* Y2ScInN4 (space group Pmmm), at 10 GPa: r2SCAN meta-GGA maximum first-shell In–neighbour separation r_max 2.406 angstrom, (V − V0)/V0 -4.930 %
* In2 La3 (space group #71): r2SCAN meta-GGA maximum first-shell In–neighbour separation r_max 3.481 angstrom
* Ba1 In1 Pt1 Sn2 (space group #44), ε_biax = -1.6% in the (001) plane: r2SCAN meta-GGA maximum first-shell In–neighbour separation r_max 2.710 angstrom, strain along the (001) plane normal 1.611 %